Simulation summary

PBEsol on HSE06 geometries predicts that the (Be_C + Be_C) complex in cubic diamond (C) (charge +1, spin 1/2, about Cs symmetry, nucleus: C with 3 C at 1.51 to 1.52 Å and 1 Be at 1.80 Å, with the most spin) has an isotropic HFCC for ¹³C of 60.5 MHz, an anisotropic ¹³C HFC A_aniso (A∥ = A_iso + 2A_aniso) of 28.0 MHz and a Voronoi spin population of the atom of 0.235 electrons.
DD-PBE0 on HSE06 geometries gives the (B_Si + V_Si) complex in beta-SiC (3C polytype, charge -1, spin 1, about Cs symmetry, nucleus: C with 1 B at 1.79 Å and 3 Si at 1.88 Å, 6.25 Å from the atom with the most spin) (remark: the ground state is unsure; may be spin-contaminated) an isotropic HFCC for ¹³C of -14.4 MHz, an anisotropic ¹³C HFC A_aniso (A∥ = A_iso + 2A_aniso) of -1.36 MHz and a Voronoi spin population of the atom of -0.031 electrons.